| compound | system | method | remark | reaction energy for separately adsorbed reactants and products [eV] |
|---|---|---|---|---|
| ALD surface step NH3* + F* → NH2* + HF* on Mo(110) with 10.7 nm⁻² of preadsorbed F | supercell area of 1.12 nm² | optB88-vdW//rev-vdW-DF2 | not checked against measurements; the layer rearranges into a higher form than its reference, and a lower one may exist; an adsorbed state may be short-lived; the layer has a lower arrangement that the search missed | 0.76 |